r²SCAN+D3(BJ)-ATM run on YCO₃F in P-62m finished: energy of formation = -2.92 eV per atom
PBEsol+D3(BJ) run on MgHg₆Te₇ in R3m (remark: doubtful: it includes the strain energy of another functional's geometry) finished: energy of formation = -0.14 eV per atom
WC run on In4Al2NP5 in Pm (remark: doubtful: it includes the strain energy of another functional's geometry) finished: energy of formation = -0.24 eV per atom
LDA run on Ca4PoTe3 in Pm-3m finished: energy of formation = -1.68 eV per atom
r²SCAN-L run on ZrAu₃ in P6₃/mmc finished: energy of formation = -0.39 eV per atom
HSE06 run on SrN₃F in P2₁/m (remark: doubtful: it includes the strain energy of another functional's geometry) finished: energy of formation = -1.24 eV per atom
HSE06 run on GaAlNSb in Pmn2₁ finished: energy of formation = -0.16 eV per atom
PBEsol run on Au₃Zn in P4/mmm finished: energy of formation = -0.12 eV per atom
r2SCAN run on In₂Al₅As₆Sb in R3m finished: energy of formation = -0.47 eV per atom
PET-OMat-S (machine-learned potential) run on ScPd₂Al₃ in P6/mmm finished: energy of formation = -0.76 eV per atom
SevenNet-l3i5 (machine-learned potential) run on FeIrNi in I4mm (remark: doubtful: it relaxed to a cell whose proportions differ from the given one's by over 8%) finished: energy of formation = 0.03 eV per atom
r2SCAN run on Sc2Pd2HgAu in Amm2 finished: energy of formation = -0.83 eV per atom